Simulation summary

NbCoSn half-Heusler, -0.75% isotropic strain within the (001) plane | GW (G₀W₀@PBE) | calculated Eg^dir 1.635 eV
rhombohedral MoSTe (R3m, #160) | GW (G₀W₀@PBE) | calculated Eg^dir 1.689 eV
PbGe2SnTe5 (P3m1), at 1 GPa | rev-vdW-DF2 (remark: doubtful) | unit-cell parameter c 17.00 angstrom
Ti2WGe6 (C222), -1.5% biaxial strain in the (001) plane | r²SCAN | electronic DOS in a window of about ±0.2 eV centered on the Fermi energy 0.294 states/eV per atom | energy relative to the unstrained structure 7.812 meV/atom | mean in-plane normal stress in the tension-positive convention -5.463 GPa
tetragonal BaZnAsF (P4/nmm, #129) | r²SCAN | volume per atom 21.4 Å^3/atom
orthorhombic iridium selenide (Ir2Se3) (Pbcn, #60), -1.5% isotropic strain within the (001) plane | GGA-PBEsol | longest center-to-vertex distance in the Ir coordination polyhedron 2.522 angstrom | lattice strain perpendicular to the (001) planes 1.341 %
monoclinic tungsten molybdenum oxide (WMoO6) (C2/m, #12) | GGA-PBEsol | ω_max(Γ) of the simulation cell 1017 cm⁻¹
cubic Fe-W compound Fe7W (Im-3m, #229), shear strain of +0.75% between the [110] and [001] directions | EAM (force field) | energy relative to the unstrained structure 0.276 meV/atom | shear stress 0.977 GPa
ScB3P4 (Amm2) | LDA (remark: doubtful: it includes the strain energy of another functional's geometry) | ΔHf 0.26 eV/atom
W3Se5S, freestanding sheet | HSE03 (remark: doubtful) | ionization potential 5.58 eV
indium aluminum gallium selenide (In3AlGa2Se6), freestanding sheet, +2.4% in-plane biaxial strain | GGA-PBEsol | CBM effective mass 0.17 mₑ
rhombohedral iron palladium silicide (FePdSi4) (R-3m, #166), -2.25% isotropic strain within the (0001) plane | r²SCAN | lattice strain perpendicular to the (0001) planes 1.653 %
monoclinic B4AsSb3 (Cm, #8), under 0.5 GPa | r²SCAN | lattice parameter along the a axis 12.03 angstrom | b-axis length 3.632 angstrom | unit-cell parameter c 6.295 angstrom | theoretical density 5.925 g cm⁻³ | average nearest-neighbor distance 2.170 angstrom | average B-site bond length (4 nearest neighbors) 2.226 angstrom
ScNbSe2Te2, freestanding sheet | PET-MAD-S 1.6 (machine-learned potential) | ΔHf -1.01 eV/atom
rhombohedral platinum nickel silicide (PtNi3Si4) (R3, #146) | GGA-PBEsol | lattice parameter along the a axis 6.502 angstrom | unit-cell parameter c 7.917 angstrom | theoretical density 8.308 g cm⁻³ | average nearest-neighbor distance 2.366 angstrom | shortest Pt nearest-neighbour distance 2.477 angstrom | longest center-to-vertex distance in the Pt coordination polyhedron 2.841 angstrom
cubic aluminum gallium phosphide (AlGa3P4) (P-43m, #215) | GGA-PBEsol | lowest optical phonon frequency at Γ (imaginary shown as negative) 96.32 cm⁻¹ | mean electronic dielectric constant ε∞ 10.02 | directionally averaged long-wavelength refractive index 3.165 | optical anisotropy Δn (ne − no) 0.000
tetragonal Co-Ir compound Co3Ir (P4/mmm, #123), fixed Co3Cu cell | LDA | net spin moment 1.00 μB per atom
hexagonal LaBr3 | GGA-PBE | lowest optical phonon frequency at Γ (imaginary shown as negative) 66.22 cm⁻¹ | mean electronic dielectric constant ε∞ 4.391 | directionally averaged long-wavelength refractive index 2.095 | optical anisotropy Δn (ne − no) 0.111; vs observed: LaBr3 (P63/m): refractive index = 2.05 (Ce-doped)
trigonal Zr2S3Se (P3m1, #156) | PBE+D3(BJ) | theoretical density 4.476 g cm⁻³ | average nearest-neighbor distance 2.591 angstrom | lattice parameter along the a axis 3.567 angstrom | average Zr-site bond length (6 nearest neighbors) 2.604 angstrom
hexagonal tungsten molybdenum telluride (WMoTe4) (P-6m2, #187), under 1.5 GPa | LDA | CBM effective mass 0.42 mₑ
SrLaCuO4 (Cmmm) | GGA-PBEsol | electronic DOS in a window of about ±0.4 eV centered on the Fermi energy 0.255 states/eV per atom
In2Ga4P3As3 (P3m1) | GGA-PBE | lattice parameter along the a axis 4.066 angstrom | unit-cell parameter c 20.26 angstrom | theoretical density 4.730 g cm⁻³ | average nearest-neighbor distance 2.480 angstrom
Sc2YAl3N6 (C2/m) | PET-OMat-S (machine-learned potential) | lowest optical phonon frequency at Γ (imaginary shown as negative) -192.9 cm⁻¹
matlockite-type YOCl | PET-OMat-S (machine-learned potential) | bulk modulus B 72 GPa